Q: What does HSE06 give for monoclinic K2Li4LuScSb4 in C2/m, no. 12 (remark: doubtful: it includes the strain energy of another functional's geometry)?
A: The KLi2LuSb2–KLi2ScSb2 mixing energy (P-3m1 endmembers as reference) is 2.932 meV atom⁻¹.